1. V4NiB4 in C2/m, (112) surface, no spin: DFT (r2SCAN) WF 4.76 eV
2. BaAu2(11-22) in P6/mmm: r2SCAN+rVV10 WF 2.72 eV
3. MoTc2C2(20-21) in P63/mmc: DFT (r2SCAN) WF 4.77 eV
4. Ti3Ru3AsP2(10-11) in P-62m: r2SCAN+rVV10 WF 3.99 eV
5. Li6Pd5As in P-62m, (10-11) surface: DFT (r2SCAN) WF 3.28 eV
6. β-WB in Cmcm, (010) surface: DFT (r2SCAN) WF 4.56 eV
7. BaIr2Be2 in Fddd, (100) surface: DFT (r2SCAN) WF 3.18 eV
8. Pd4Ag3Hg(211) in Pmmm: DFT (r2SCAN) WF 4.80 eV